Simulation summary

Within r2SCAN meta-GGA, substitutional Cu on the Si site at the CSL interface of B20-type CoSi(001) against O-terminated α-quartz SiO$_{2}$(0001) (substituting for Si 1.2 Å from the interface plane, one solute atom per 1.54 nm², matched at 8:7 surface cells, rotated by 0°, SiO2 strained by 2.9% and 1.8%) (remark: not checked against measurements; an idealized interface, with no sites tried inside the SiO2; the partner has distorted; r2SCAN probably overstates its magnetism; the host has moments that may be an artifact; the interface was relaxed in a higher electronic state) is found to have an E$_{seg}$ relative to a substitutional site in bulk CoSi (negative if bound) of -0.81 eV.
Cu on the Si site at the coincidence interface between B20 CoSi(001) and Ti-terminated TiN(111) (substituting on the most compressed Si site, one solute atom per 1.15 nm², matched at 6:15 surface cells, rotated by 0°, TiN strained by 1.5% and -2.4%) was studied in r2SCAN meta-GGA (remark: not checked against measurements; an idealized interface, with no sites tried inside the TiN; r2SCAN probably overstates its magnetism; the host has moments that may be an artifact; the interface was relaxed in a higher electronic state), where its E$_{seg}$ relative to a substitutional site in bulk CoSi (negative if bound) equals -0.06 eV.
interfacial Cu replacing Si in the CSL-matched B20 CoSi(001)/TaN(0001) interface with Ta-terminated WC-type TaN (one solute atom per 1.54 nm², matched at 8:21 surface cells, rotated by 0°, TaN strained by -0.5% and -1.5%) was studied in RPBE (remark: not checked against measurements; an idealized interface, with no sites tried inside the TaN; the interface was relaxed in a higher electronic state), where its lowest segregation energy, referenced to a substitutional site in bulk CoSi (negative values favour segregation) equals -0.75 eV.